Formula & Symmetry & System & Functional & Remark & Surface energy [J/m2] \\
\hline
LaScNiP2 & P63mc & (10-10) surface, 6.9 Å film & r²SCAN+rVV10 & doubtful: it includes the strain energy of another functional's geometry & 1.80 \\
NiAgCu4Al2(11-20) & R3m, no. 160 & film thickness 4.1 Å & SG4 & doubtful: it includes the strain energy of another functional's geometry & 1.57 \\
ordered Mg0.8Zn0.2In(1 0 0) & P-1, no. 2 & film thickness 10.1 Å & r2SCAN meta-GGA & - & 0.58 \\
Cu3Si2(0001) & R-3m, no. 166 & film thickness 9.8 Å & r²SCAN+D4 & - & 2.06 \\
GaTaO4(0 1 0) & Pbcn, no. 60 & film thickness 17.4 Å & MACE-MPA-0 (machine-learned potential) & - & 0.95 \\
SrAu4CuGa2(10-10) & R-3m, no. 166 & film thickness 3.8 Å & HSE06 hybrid DFT & doubtful: it includes the strain energy of another functional's geometry & 0.83 \\
AgCu2 & I4/mmm & (110) surface, 9.6 Å film & BEEF-vdW & doubtful: it includes the strain energy of another functional's geometry & 1.05 \\
Ni3C(11-20) & P6322, no. 182 & film thickness 11.3 Å & r2SCAN meta-GGA & - & 2.47 \\